DFT results

| compound | space group | system | theory | remark | formation enthalpy [eV] |
|---|---|---|---|---|---|
| Rb₂KOCl | Cmcm | neutral V_{Rb}, pure-element reservoirs, 30-atom supercell | r²SCAN+rVV10 | doubtful: it includes the strain energy of another functional's geometry | 2.32 |
| Al4PAsSb2 | Amm2 | neutral As vacancy, 48-atom cell, from the pure elements | HSE | doubtful: it includes the strain energy of another functional's geometry | 4.28 |
| BaSr₂Mg | C2/m | neutral Sr_{Ba}, pure-element reservoirs, 32-atom supercell | optB88-vdW | doubtful: it includes the strain energy of another functional's geometry | 0.07 |
| InAl2B2As5 | P1 | neutral B-on-Al antisite (site 1 of 2), 30-atom cell, from the pure elements | PET-MAD-S 1.6 (machine-learned potential) | - | 1.76 |
| Au₂AgCuIn₂ | P-4m2 | neutral Hᵢ, pure-element reservoirs, 24-atom supercell | r²SCAN | - | 0.89 |
| GaAl₃P₃As | Cm | neutral V_{Al} (next to 1 As and 3 P), pure-element reservoirs, 32-atom supercell | N12 | doubtful: it includes the strain energy of another functional's geometry | 5.00 |
| double perovskite LiLa₂ReO₆ | - | neutral V_{Re}, pure-element reservoirs, 40-atom supercell | r²SCAN | doubtful | 2.67 |
| MoRh₂Al | P4/mmm | neutral V_{Mo}, pure-element reservoirs, 32-atom supercell | GGA-PBEsol | - | 3.29 |